DFT results

CoSc3N (Pm-3m) by DFT-HSE06 -> bulk modulus B0 113 GPa
C3Cr4NTi4 (I4mm) by MACE-MPA-0 (machine-learned potential) -> bulk modulus B0 252 GPa
Ta2W2Ru (C2/m) by DFT-PBEsol -> bulk modulus B0 274 GPa
Ru2SiZr (Fm-3m) by DFT-r2SCAN -> bulk modulus B0 237 GPa
H6LiMgRh (F-43m) by MACE-MPA-0 (machine-learned potential) -> bulk modulus B0 56 GPa
O12Sc5WY (P1) by DFT-PBEsol -> bulk modulus B0 172 GPa
In2TaTi3 (P-3m1) by PET-MAD-S 1.6 (machine-learned potential) -> bulk modulus B0 119 GPa
Bi2BrIO2 (P4mm) by rev-vdW-DF2 -> bulk modulus B0 36 GPa
Hf2N4NbZr (Pmmm) by DFT-PBEsol -> bulk modulus B0 290 GPa
Al6AsN4P (P3m1) by PET-OMAD-S (machine-learned potential) -> bulk modulus B0 121 GPa
Co4NbNi (F-43m) by PET-OMat-S (machine-learned potential) -> bulk modulus B0 185 GPa
Cd2HgSSe2 (P3m1) by MACE-MPA-0 (machine-learned potential) -> bulk modulus B0 41 GPa
Ti2NbAl3 (Cmmm) by PET-OMAD-S (machine-learned potential) -> bulk modulus B0 114 GPa
Hf3LiAl2 (P4/mmm) by DFT-HSE06 -> bulk modulus B0 65 GPa
F6SrZr (Fm-3m) by DFT-PBEsol -> bulk modulus B0 51 GPa
LiInS2 (P3m1) by PET-OMat-S (machine-learned potential) -> bulk modulus B0 46 GPa
MgBeSi2As4 (I-4) by SevenNet-l3i5 (machine-learned potential) -> bulk modulus B0 65 GPa
Ni6Si4Zr (P-6m2) by DFT-PBEsol -> bulk modulus B0 206 GPa
GaMgPd2 (P4/mmm) by SevenNet-l3i5 (machine-learned potential) -> bulk modulus B0 130 GPa
TaRu3Co2 (P-6m2) by SevenNet-0 (machine-learned potential) -> bulk modulus B0 199 GPa
CMgTa2 (R3m) by MACE-MPA-0 (machine-learned potential) -> bulk modulus B0 136 GPa
AlMo6Ru (Pm-3) by PET-MAD-S 1.6 (machine-learned potential) -> bulk modulus B0 213 GPa
BaCa3Ge4Zn4 (C2/m) by PET-OMat-S (machine-learned potential) -> bulk modulus B0 42 GPa
AsBr2ISr3 (P4/mmm) by HSEsol -> bulk modulus B0 32 GPa